DFT results

Within r2SCAN+SOC, a substitutional P impurity at the As site in tetragonal As1 Ba1 Rh2 Sn1 (I4mm, No. 107) (1 in 5) is found to have an electronic DOS in a window of about ±0.4 eV centered on the Fermi energy of 0.461 states/eV per atom. orthorhombic Ir1 O4 Ru1 (Cmmm, No. 65) was studied in LAK, where its electronic DOS in a window of about ±0.4 eV centered on the Fermi energy equals 0.444 states/eV per atom. Within DFT-LDA, Mo substituting for Zr (next to 3 C and 3 N) in Zr2TiCN2 (P3m1) (25% Mo) is found to have an electronic DOS in a window of about ±0.4 eV centered on the Fermi energy of 0.386 states/eV per atom. Cl substituting for S (next to 1 Mo and 2 Ti) in TiMo3S2Se6 (Cm) (1 in 4) was studied in SCAN+rVV10, where its electronic DOS in a window of about ±0.4 eV centered on the Fermi energy equals 0.247 states/eV per atom. Within DFT (r2SCAN), hexagonal Co1 Ge1 Hf1 (P-62c, No. 190) is found to have an electronic DOS in a window of about ±0.4 eV centered on the Fermi energy of 0.419 states/eV per atom. A substitutional Rh impurity at the Co site (site 2 of 3) in orthorhombic Co3 Ge4 La2 Ru1 (C222, No. 21) (1 in 9) was studied in DFT (PBEsol), where its electronic DOS in a window of about ±0.4 eV centered on the Fermi energy equals 0.666 states/eV per atom, its spin polarization near E$_{F}$ equals 9.02 % and its largest on-site spin moment equals 0.557 Bohr magnetons. Pd substituting for Mo in alpha-MoB2 (P6/mmm) (12.5% Pd) was studied in AM05, where its electronic DOS in a window of about ±0.4 eV centered on the Fermi energy equals 0.420 states/eV per atom. Within DFT (PBEsol), a substitutional Sn impurity at the In site in cubic In1 Ni4 Pd1 (F-43m, No. 216) (1 in 4) is found to have an electronic DOS in a window of about ±0.4 eV centered on the Fermi energy of 1.145 states/eV per atom.